Simulation summary

wurtzite AlN (P63mc), S on N's site, charge 0, spin 1/2, about Cs symmetry, nucleus: N with 4 Al at 1.85 to 1.90 Å, 3.29 Å from the atom with the most spin by HSE -> principal ¹⁴N hyperfine value (smallest in size) 29.5 MHz, principal ¹⁴N hyperfine value (middle in size) 29.7 MHz, principal ¹⁴N hyperfine value (largest in size) 35.7 MHz, core-polarization part of the isotropic ¹⁴N hyperfine coupling -1.34 MHz
bare monoclinic-phase HfO<sub>2</sub> (001) substrate, C atom (in C4F4; bonded to 2 C, and to Hf of the surface) of reacted hexafluorobutadiene (split into C4F4 (on Hf and O) and 2 × F (on Hf)), θ = 0.95 nm⁻² by r2SCAN on r2SCAN+rVV10 geometries (remark: the surface is metastable, as it has a lower form; other products may be lower) -> Bader charge of C (ground state) -0.10 e
amorphous ternary oxide containing indium and gallium in a mole ratio of 1 to 1, O atom (bonded to 2 In and 2 Ga; 2.72 Å from the defect) at an O vacancy holding two H (charge +2; as one H on metal and a hydroxyl; the missing O was bonded to 3 Ga; nearest metals Ga at 1.9 Å, Ga at 2.0 Å, Ga at 2.4 Å, In at 3.3 Å and Ga at 3.3 Å) by LAK on r2SCAN geometries (remark: such values missed their lab check; a learned potential made the glass) -> quadrupole coupling C_Q of ¹⁷O 3.61 MHz
otherwise clean Si(001)-2×1, with its top layer of Ge, reaction SbH* → Sb* + H* (decomposition of an adsorbed fragment; the group's H moves to a surface Ge atom that is two bonds from its site) bridging the two atoms of one dimer (Ge and Ge), 2.36 nm² cell by transition-state theory on r2SCAN+rVV10 (remark: this method missed its lab check on barriers; a spin crossing wasn't calculated; the path was followed in a higher electronic state) -> log10 of the rate constant of crossing the barrier in s⁻¹ (400 °C) 7.7, log10 of the rate constant of crossing the barrier in s⁻¹ (600 °C) 8.9, log10 of the rate constant of crossing the barrier in s⁻¹ (800 °C) 9.6, log10 of the rate constant of crossing the barrier in s⁻¹ (1000 °C) 10.2
SiO<sub>2</sub>(101) surface (α-cristobalite) bearing 4.9 OH/nm² as single silanols, reaction O-H* + MnCp2 → O-Mn(C5H5)* + CpH (first ligand exchange), A = 1.63 nm² per surface cell by rev-vdW-DF2//r2SCAN+rVV10 (remark: r2SCAN+rVV10 missed its lab check on barriers; a spin crossing wasn't calculated) -> activation barrier (from the adsorbed state) 1.49 eV, transition-state energy (relative to the separated reactants) -0.31 eV, reverse barrier (from the adsorbed products) 0.61 eV, overall barrier (largest rise from any state to a later one, desorption included) 1.49 eV
amorphous ternary oxide containing gallium and zinc in a mole ratio of 1 to 2, O atom (bonded to 2 Ga and 2 Zn; to 1 Ga and 3 Zn without the defect; 3.64 Å from the defect) at an O vacancy (charge 0; the missing O was bonded to 1 Ga and 3 Zn; nearest metals Zn at 1.4 Å, Zn at 1.8 Å, Zn at 1.8 Å, Ga at 3.2 Å and Zn at 3.2 Å) by HSE06 on r2SCAN geometries (remark: such values missed their lab check; a learned potential made the glass; includes a lasting rearrangement of the glass) -> quadrupole coupling C_Q of ¹⁷O 3.23 MHz
ordered Ga<sub>0.125</sub>Al<sub>0.875</sub>N (Cm), point defect Cr<sub>i</sub>, ordered alloy, under the most favorable growth conditions for the defect, Δμ_Cr = -0.46 eV relative to the elemental phase by r2SCAN with HSE06 band edges (remark: a lower state may be missing; not checked against measurements) -> formation energy with Fermi level at valence band top (charge -1) 13.69 eV, formation energy with Fermi level at valence band top (charge -2) 18.53 eV
monoclinic ZrO2 (P21/c), P on O's site, on the 4e site with 3 Zr + 1 O neighbours at a mean 2.21 Å by DD-RSH-CAM (remark: an unsure finite-size correction; this method missed its lab check) -> transition level above valence band (+7/+5) 3.15 eV, transition level below conduction band (+7/+5) 3.18 eV